Computed values

Compound & Symmetry & Method & Result \\
\hline
ZrTi$_{4}$N & No. 15 & DFT (r2SCAN) & elastic modulus c$_{11}$ 219 GPa; elastic modulus c$_{12}$ 87.5 GPa; elastic modulus c$_{13}$ 81.9 GPa; elastic modulus c$_{22}$ 211 GPa; elastic modulus c$_{23}$ 108 GPa; elastic modulus c$_{33}$ 231 GPa \\
Fe$_{2}$GaO$_{4}$ & No. 15 & r2SCAN+U & elastic modulus c$_{44}$ 71.2 GPa; elastic modulus c$_{55}$ 95.9 GPa; elastic modulus c$_{66}$ 87.0 GPa; elastic modulus c$_{15}$ 2.4 GPa; elastic modulus c$_{25}$ -2.8 GPa; elastic modulus c$_{35}$ 3.1 GPa \\
Ta$_{9}$Nb$_{2}$ & No. 12 & DFT (r2SCAN) & elastic modulus c$_{46}$ -2.2 GPa \\
Sn$_{4}$OS$_{3}$ & No. 31 & r2SCAN+rVV10 & elastic modulus c$_{44}$ 12.0 GPa; elastic modulus c$_{55}$ 19.4 GPa; elastic modulus c$_{66}$ 16.2 GPa \\